Calculated properties

At the HSE06 on r²SCAN geometries level, a Ga atom (bonded to 4 O; 3.72 Å from the defect) at an O vacancy holding one H (charge -1; as H on metal; the missing O was bonded to 1 In, 1 Ga and 2 Zn; nearest metals Ga at 1.8 Å, Zn at 2.1 Å, In at 2.4 Å, Zn at 2.7 Å and Ga at 3.2 Å) in amorphous In-Ga-Zn oxide (In:Ga:Zn = 3:2:1) (remark: such values missed their lab check; a learned potential made the glass; it may ionize in a larger cell; metals trap two of the electrons, and in HSE06 such forms are almost never as stable as charge +1) shows a ⁷¹Ga quadrupolar coupling constant C_Q of 14.7 MHz.
According to LAK on r²SCAN geometries, a Ga atom (bonded to 4 O and 1 H; to 4 O without the defect; 1.75 Å from the defect) at an O vacancy holding one H (charge +1; as H on metal; the missing O was bonded to 2 Ga and 1 Zn; nearest metals Ga at 1.7 Å, Zn at 2.2 Å, Ga at 2.2 Å, Zn at 2.8 Å and Ga at 3.2 Å) in non-crystalline In–Ga–Zn oxide with [In]:[Ga]:[Zn] = 2:3:1 (remark: such values missed their lab check; a learned potential made the glass; includes a lasting rearrangement of the glass) has a ⁷¹Ga quadrupolar coupling constant C_Q of -18.1 MHz.
At the HSE06 on r²SCAN geometries level, a Ga atom (bonded to 4 O; 3.49 Å from the defect) at an O vacancy (charge +2; the missing O was bonded to 2 Ga and 1 Zn; nearest metals Zn at 2.2 Å, Ga at 2.7 Å, Ga at 3.3 Å, Ga at 3.5 Å and Zn at 3.5 Å) in non-crystalline Ga-Zn oxide of metal composition Ga:Zn = 2:1 (remark: such values missed their lab check; a learned potential made the glass; the sign means little, as η is near 1) shows a ⁷¹Ga quadrupolar coupling constant C_Q of 15.2 MHz.
According to HSE06 on r²SCAN geometries, a Ga atom (bonded to 4 O; 3.03 Å from the defect) at interstitial H (charge -1; as a hydroxyl; nearest metals Ga at 2.6 Å, In at 2.7 Å, In at 2.7 Å, In at 2.8 Å and Ga at 3.0 Å) in non-crystalline In-Ga oxide of metal composition In:Ga = 2:1 (remark: such values missed their lab check; a learned potential made the glass; it may ionize in a larger cell; metals trap two of the electrons, and in HSE06 such forms are almost never as stable as charge +1; the sign means little, as η is near 1) has a ⁷¹Ga quadrupolar coupling constant C_Q of 9.6 MHz.
According to HSE06 on r²SCAN geometries, a Ga atom (neighbours O at 1.87, 1.88, 1.91 and 1.98 Å; H at 1.80 Å; nearest metal In at 3.05 Å; 1.8 Å from the defect) at interstitial H (charge -1; as H on metal; nearest metals Ga at 1.8 Å, In at 2.1 Å, In at 2.4 Å, In at 3.3 Å and Ga at 3.5 Å) in non-crystalline In-Ga oxide of metal composition In:Ga = 1:2 (remark: such values missed their lab check; a learned potential made the glass; usually not the lowest form at this charge; includes a lasting rearrangement of the glass) has a ⁷¹Ga quadrupolar coupling constant C_Q of -16.4 MHz and a ηQ of 0.67.
At the HSE06 on r²SCAN geometries level, a Ga atom (bonded to 4 O; 2.54 Å from the defect) at interstitial H (charge -1; as a hydroxyl; nearest metals Ga at 2.5 Å, Ga at 2.5 Å, Ga at 2.8 Å, In at 2.8 Å and In at 3.0 Å) in non-crystalline In–Ga–Zn oxide with [In]:[Ga]:[Zn] = 1:2:1 (remark: such values missed their lab check; a learned potential made the glass; it may ionize in a larger cell; metals trap two of the electrons, and in HSE06 such forms are almost never as stable as charge +1; includes a lasting rearrangement of the glass) shows a ⁷¹Ga quadrupolar coupling constant C_Q of -10.5 MHz.
According to HSE06 on r²SCAN geometries, a Ga atom (bonded to 5 O; 3.82 Å from the defect) at interstitial H (charge -1; as a hydroxyl; nearest metals Zn at 2.5 Å, Ga at 2.5 Å, Ga at 2.5 Å, Ga at 2.6 Å and Ga at 2.8 Å) in non-crystalline Ga-Zn oxide of metal composition Ga:Zn = 5:1 (remark: such values missed their lab check; a learned potential made the glass; metals trap two of the electrons; includes a lasting rearrangement of the glass) has a ⁷¹Ga quadrupolar coupling constant C_Q of 11.6 MHz.
At the DFT-r2SCAN level, a Ga atom (bonded to 4 O; to 5 O without the defect; 3.62 Å from the defect) at interstitial H (charge -1; as H on metal; nearest metals Ga at 1.6 Å, Ga at 1.8 Å, Ga at 3.3 Å, Ga at 3.3 Å and Ga at 3.4 Å) in amorphous Ga2O3 (a-Ga2O3) (remark: such values missed their lab check; a learned potential made the glass; usually not the lowest form at this charge) shows a ⁷¹Ga quadrupolar coupling constant C_Q of -24.2 MHz and a ηQ of 0.69.
According to LAK on r²SCAN geometries, a Ga atom (neighbours O at 1.85, 1.85 and 1.86 Å; H at 1.61 Å; nearest metal In at 3.03 Å; 1.61 Å from the defect) at an O vacancy holding one H (charge +1; as H on metal; the missing O was bonded to 2 Ga and 1 Zn; nearest metals Ga at 1.7 Å, Zn at 2.1 Å, Ga at 2.8 Å, Zn at 2.9 Å and In at 3.4 Å) in non-crystalline In–Ga–Zn oxide with [In]:[Ga]:[Zn] = 2:1:2 (remark: such values missed their lab check; a learned potential made the glass; includes a lasting rearrangement of the glass) has a ⁷¹Ga quadrupolar coupling constant C_Q of -7.3 MHz and a ηQ of 0.65.
According to HSE06 on r²SCAN geometries, a Ga atom (with a share of the trapped electrons; neighbours O at 1.86, 1.90 and 1.98 Å; nearest metal Ga at 2.37 Å; 1.72 Å from the defect) at an O vacancy holding one H (charge -1; as H on metal; the missing O was bonded to 3 Ga; nearest metals Ga at 1.7 Å, Ga at 1.7 Å, Ga at 1.7 Å, Ga at 3.5 Å and Ga at 3.7 Å) in non-crystalline In–Ga–Zn oxide with [In]:[Ga]:[Zn] = 1:4:1 (remark: such values missed their lab check; a learned potential made the glass; metals trap two of the electrons, and in HSE06 such forms are almost never as stable as charge +1; the sign means little, as η is near 1) has a ⁷¹Ga quadrupolar coupling constant C_Q of -32.1 MHz and a ηQ of 0.90.
According to DFT-r2SCAN, a Ga atom (bonded to 4 O; 3.66 Å from the defect) at interstitial H (charge +1; as a hydroxyl; nearest metals Ga at 2.3 Å, In at 2.4 Å, Ga at 2.5 Å, In at 2.7 Å and Ga at 2.8 Å) in amorphous In-Ga oxide (In:Ga = 1:5) (remark: such values missed their lab check; a learned potential made the glass) has a ⁷¹Ga quadrupolar coupling constant C_Q of 26.3 MHz and a ηQ of 0.60.
At the LAK on r²SCAN geometries level, a Ga atom (with a share of the trapped electrons; neighbours O at 1.91, 1.91 and 2.01 Å; nearest metal In at 2.86 Å; 1.44 Å from the defect) at an O vacancy with one H 2.9 Å away (charge -1; as H on metal; the missing O was bonded to 2 In, 1 Ga and 1 Zn; the metals nearest to the vacant site are Ga at 1.4 Å, In at 2.0 Å, In at 2.2 Å, Zn at 2.4 Å and Ga at 3.2 Å) in amorphous In-Ga-Zn oxide (In:Ga:Zn = 3:1:1) (remark: such values missed their lab check; a learned potential made the glass; the structure isn't a minimum in HSE06; it may ionize in a larger cell; metals trap two of the electrons, and in HSE06 such forms are almost never as stable as charge +1) shows a ⁷¹Ga quadrupolar coupling constant C_Q of -26.4 MHz and a ηQ of 0.65.
According to HSE06 on r²SCAN geometries, a Ga atom (bonded to 4 O; 3.43 Å from the defect) at an O vacancy holding one H (charge -1; as H on metal; the missing O was bonded to 2 In and 2 Zn; nearest metals In at 1.7 Å, Zn at 1.9 Å, In at 2.1 Å, Zn at 2.4 Å and Ga at 3.4 Å) in a-InGaZnO4 model prepared by cooling at 3 K/ps (remark: such values missed their lab check; a learned potential made the glass; it may ionize in a larger cell; metals trap two of the electrons, and in HSE06 such forms are almost never as stable as charge +1) has a ⁷¹Ga quadrupolar coupling constant C_Q of -18.5 MHz.
According to DFT-r2SCAN, a Ga atom (bonded to 4 O; 2.82 Å from the defect) at interstitial H (charge +1; as a hydroxyl; nearest metals In at 2.5 Å, In at 2.6 Å, In at 2.7 Å, Ga at 2.8 Å and Ga at 2.8 Å) in non-crystalline In-Ga oxide of metal composition In:Ga = 1:1 (remark: such values missed their lab check; a learned potential made the glass; includes a lasting rearrangement of the glass) has a ⁷¹Ga quadrupolar coupling constant C_Q of 15.6 MHz and a ηQ of 0.85.
According to LAK on r²SCAN geometries, a Ga atom (bonded to 4 O; 3.02 Å from the defect) at interstitial H (charge -1; as a hydroxyl; nearest metals Zn at 2.3 Å, Zn at 2.4 Å, Zn at 2.6 Å, Zn at 2.7 Å and Ga at 3.0 Å) in non-crystalline Ga-Zn oxide of metal composition Ga:Zn = 1:2 (remark: such values missed their lab check; a learned potential made the glass; metals trap two of the electrons, and in HSE06 such forms are almost never as stable as charge +1; includes a lasting rearrangement of the glass) has a ⁷¹Ga quadrupolar coupling constant C_Q of 20.5 MHz.
According to LAK on r²SCAN geometries, a Ga atom (bonded to 4 O; 3.94 Å from the defect) at an O vacancy with one H 3.0 Å away (charge -1; as H on metal; the missing O was bonded to 1 In and 2 Zn; the metals nearest to the vacant site are In at 1.5 Å, Zn at 1.7 Å, Zn at 2.6 Å, Ga at 3.1 Å and Zn at 3.1 Å) in non-crystalline In–Ga–Zn oxide with [In]:[Ga]:[Zn] = 1:1:4 (remark: such values missed their lab check; a learned potential made the glass; metals trap two of the electrons, and in HSE06 such forms are almost never as stable as charge +1) has a ⁷¹Ga quadrupolar coupling constant C_Q of -13.8 MHz.
According to DFT-r2SCAN, a Ga atom (bonded to 4 O; to 5 O without the defect; 3.92 Å from the defect) at interstitial H (charge -1; as a hydroxyl; nearest metals Ga at 2.4 Å, In at 2.6 Å, In at 2.7 Å, In at 2.8 Å and In at 2.9 Å) in amorphous In-Ga oxide (In:Ga = 3:1) (remark: such values missed their lab check; a learned potential made the glass; metals trap two of the electrons, and in HSE06 such forms are almost never as stable as charge +1; includes a lasting rearrangement of the glass; the sign means little, as η is near 1) has a ⁷¹Ga quadrupolar coupling constant C_Q of 19.4 MHz and a ηQ of 0.91.
At the DFT-r2SCAN level, a Ga atom (bonded to 4 O; 2.86 Å from the defect) at interstitial H (charge -1; as H on metal; nearest metals Zn at 1.6 Å, Zn at 1.8 Å, Ga at 2.9 Å, Zn at 3.2 Å and Zn at 3.3 Å) in non-crystalline Ga-Zn oxide of metal composition Ga:Zn = 1:1 (remark: such values missed their lab check; a learned potential made the glass; usually not the lowest form at this charge; the sign means little, as η is near 1) shows a ⁷¹Ga quadrupolar coupling constant C_Q of -10.5 MHz and a ηQ of 0.93.
According to LAK on r²SCAN geometries, a Ga atom (neighbours O at 1.83, 1.89 and 1.91 Å; H at 1.60 Å; nearest metal Zn at 2.84 Å; 1.6 Å from the defect) at interstitial H (charge -1; as H on metal; nearest metals Ga at 1.6 Å, Zn at 1.8 Å, In at 2.5 Å, Zn at 2.7 Å and Ga at 3.1 Å) in amorphous In-Ga-Zn oxide (In:Ga:Zn = 4:1:1) (remark: such values missed their lab check; a learned potential made the glass; usually not the lowest form at this charge; includes a lasting rearrangement of the glass) has a ⁷¹Ga quadrupolar coupling constant C_Q of 31.4 MHz and a ηQ of 0.16.
At the LAK on r²SCAN geometries level, a Ga atom (bonded to 4 O; 2.98 Å from the defect) at interstitial H (charge -1; as a hydroxyl; nearest metals Zn at 2.3 Å, Zn at 2.3 Å, Zn at 2.6 Å, Zn at 2.7 Å and In at 2.8 Å) in amorphous In-Ga-Zn oxide (In:Ga:Zn = 1:3:6) (remark: such values missed their lab check; a learned potential made the glass; metals trap two of the electrons, and in HSE06 such forms are almost never as stable as charge +1) shows a ⁷¹Ga quadrupolar coupling constant C_Q of -13.6 MHz.